| compound | space group | case | theory | net spin on all the La atoms [electrons] | net spin on all the O atoms [electrons] | net spin on all the Sc atoms [electrons] |
|---|---|---|---|---|---|---|
| hexagonal lanthanum oxide | No. 164 | Sc substitutional on La (Sc(La)), charge +1, spin 1/2, about Cs symmetry | DFT-HSE06 | -0.01 | 1.02 | -0.01 |